At the r2SCAN meta-GGA level, Mg on Hf's site next to Sc on Hf's site in HfO2 in Pca21 shows a complex binding energy for (Mg_Hf-Sc_Hf)′′′ from Mg_Hf′′ + Sc_Hf′ (> 0 is attractive) of -0.28 eV. At the HSE06 hybrid DFT level, a pair made of a F interstitial defect and a H interstitial defect in m-ZrO2 (remark: F_i–H_i can rearrange into a lower defect; F_i(+1) can rearrange into a lower defect; F_i can rearrange into a lower defect) shows a complex binding energy for Fermi level at the host's own trapped hole's level (> 0 is attractive) of -0.06 eV. According to HSE06 hybrid DFT, Al on Hf's site next to Mg on Hf's site in HfZrO4 in Pc (an ordered alloy) has a complex binding energy for (Al_Hf-Mg_Hf)′′′ from Al_Hf′ + Mg_Hf′′ (> 0 is attractive) of -0.07 eV.